Computed values

formula; space group; theory; result
WPt5Cu2; I4/mmm; r²SCAN; "tungsten 5d occupation number per atom 4.8; tungsten 5d band centre (filled states only, Fermi level at zero) -4.00 eV; platinum 5d occupation number per atom 9.0; platinum 5d band centre (filled states only, Fermi level at zero) -3.91 eV; copper 3d occupation number per atom 9.7; copper 3d band centre (filled states only, Fermi level at zero) -2.48 eV"
BaBi12Pt4; #204; r2SCAN+rVV10; "barium 5p occupation number per atom 6.0; barium 5p band centre (filled states only, Fermi level at zero) -14.52 eV; platinum 5d occupation number per atom 9.0; platinum 5d band centre (filled states only, Fermi level at zero) -3.66 eV; bismuth 6s occupation number per atom 1.9; bismuth 6s band centre (filled states only, Fermi level at zero) -11.14 eV"